r²SCAN gives the S_N-Va_N associate in wurtzite AlN (space group P6_3mc) (charge 0) (remark: such values missed their lab check, which had only other elements) an initial-state Al 2p binding-energy shift from the perfect crystal (one atom 1.4 Å from the defect's centre) of -0.27 eV, an initial-state Al 2p binding-energy shift from the perfect crystal (one atom 2.3 Å from the defect's centre) of 0.04 eV, an initial-state Al 2p binding-energy shift from the perfect crystal (one atom 2.4 Å from the defect's centre) of -0.12 eV, an initial-state Al 2p binding-energy shift from the perfect crystal (one atom 2.7 Å from the defect's centre) of 0.27 eV, an initial-state Al 2p binding-energy shift from the perfect crystal (one atom 2.8 Å from the defect's centre) of 0.35 eV and an initial-state Al 2p binding-energy shift from the perfect crystal (one atom 3.2 Å from the defect's centre) of -0.29 eV.

r²SCAN predicts that S_O in α-Al2O3 (charge 0) (remark: such values missed their lab check, which had only other elements) has an initial-state Al 2p binding-energy shift from the perfect crystal (mean over 2 atoms 2.1 Å from the defect's centre) of -0.29 eV and an initial-state Al 2p binding-energy shift from the perfect crystal (mean over 2 atoms 2.2 Å from the defect's centre) of -0.11 eV.